Computed values

Crystal & Space group & Theory & Formation energy from the elements [eV/atom] \\
\hline
WSnS$_{4}$ & P2/m & BEEF-vdW & -0.44 \\